Simulation summary

[PBEsol] NpP (space group Fm-3m): heat of formation = -0.68 eV per atom
[SCAN+rVV10] SrAgGa3 (space group I4mm): heat of formation = -0.45 eV per atom
[LAK] Sc2SiS (space group R-3m) (remark: doubtful: it includes the strain energy of another functional's geometry): heat of formation = -1.34 eV per atom
[HSE06] PbZrSe3 (space group Pm-3m): heat of formation = -0.83 eV per atom